Simulation summary

C14Ni3Te6 (P-3) was studied in r2SCAN+rVV10, where its magnetic moment equals 0.0 μB/atom.